DFT results

Q: What does SevenNet-l3i5 (machine-learned potential) give for Li3NpS4 [Fmmm]?
A: The lowest q = 0 optical phonon frequency ν_opt (minus sign if imaginary) is 71.43 cm^-1.